Simulation summary

## clean (100)-oriented TiN surface, surface Ti atom (bonded to 5 N, and to C of the adsorbate; 0.1 Å above the adsorbate-free surface's top heavy atom; one of 2 alike) beside intact adsorbed C2H2, surface concentration Γ = 0.86 nm⁻²
RPBE ΔSCF on r²SCAN+rVV10 geometries results
remark: its lab check passed, but had no case like this
EB(Ti 2p3/2) − EB(substrate Ti 2p3/2): 0.19 eV